With HSE06@PBE, we obtain for O4SiSn in C2 a calculated band gap of 4.66 eV.
Calculations on Ir3Pt in Pm-3m with rVV10 (remark: doubtful) yield a mean Fermi velocity of 4.111 10⁵ m/s.
Calculations on Ga2SSe in P3m1 with WC yield a calculated smallest direct gap of 0.958 eV.
Calculations on BNbO4 in Cmmm with PBE+U yield a hole mass (harmonic mean over directions) of 0.558 m_e.
Calculations on FeNiPt2 in P4/mmm (+1% (110) biaxial strain) with r²SCAN (remark: doubtful) yield a mean Fermi velocity of 4.389 10⁵ m/s.
Calculations on ZrMo2NbN4 in Cmmm (on the lattice of ZrTi2NbN4) with GGA-PBEsol yield a density of states within about 0.2 eV of the Fermi level of 0.577 states/eV per atom.
With GGA-PBE, we obtain for a sheet of NbO2 (+0.5% biaxial strain in its plane) a work function of 7.01 eV.
With GGA-PBEsol, we obtain for GeO8SiSn2 in Immm (-2.25% biaxial (001) strain at constant perpendicular cell length) a mean electron effective mass of 0.26 electron masses.
Calculations on GaAlN2 in Cm with GLLB-SC yield a mean electron effective mass of 0.27 electron masses.
With GGA-PBE, we obtain for Li2TaVO6 in R3 (+2% uniaxial strain along [0001]) a lattice constant a of 5.083 Å, a lattice constant c of 13.98 Å, a density of 5.443 g/cm³, a mean distance to the nearest neighbour of 1.863 Å, a shortest distance from Ta to its first shell of neighbours of 1.877 Å and a longest distance from Ta to its first shell of neighbours of 1.877 Å.
With GGA-PBE, we obtain for gamma-TiAl in P4/mmm (at 3 GPa) a lowest optical phonon at the zone centre (negative if imaginary) of 273.5 cm⁻¹.
Calculations on BaPbHf2O6 in Amm2 with LDA yield a density of 9.505 g/cm³, a mean distance to the nearest neighbour of 2.143 Å, a lattice constant a of 8.206 Å, a lattice constant b of 5.798 Å, a lattice constant c of 5.856 Å and a mean distance from the Pb site to its 12 nearest neighbours of 2.921 Å.